DFT results

Task: estimate the GGA-PBEsol result for the (10-10) surface of trigonal PtPdSb2 (space group P-3m1, no. 164) (7.1 Å thick film).
Answer: work function 4.7 eV

Task: estimate the r2SCAN+SOC result for the (010) surface of orthorhombic W3Ti (space group Immm, no. 71) (4.4 Å thick film).
Answer: work function 4.7 eV

Task: estimate the HSE result for the (10-10) surface of hexagonal SnPd2 (space group P-62m, no. 189) (19.2 Å thick film).
Answer: work function 4.6 eV

Q: What does r2SCAN+SOC give for the (10-11) surface of rhombohedral Cu2Ir3 (space group R-3m, no. 166) (6.9 Å thick film)?
A: The work function is 5.0 eV.

Q: What does HISS give for P substituting for Te (site 4 of 4) in a sheet of ZrTiSe2Te2 (1 in 12)?
A: The work function is 5.6 eV.

Task: estimate the HSE result for the (11-20) surface of Ti3WAl2C2 (space group P3m1) (4.5 Å film).
Answer: work function 3.8 eV

Q: What does vdW-DF3-opt2 give for the (110) surface of monoclinic SnRhTe (space group P2_1/c, no. 14) (8.8 Å thick film)?
A: The work function is 4.9 eV.

Task: estimate the LDA result for a sheet of trigonal SnGeTe3 (space group P-31m, no. 162) (N = 3 layers).
Answer: work function 5.0 eV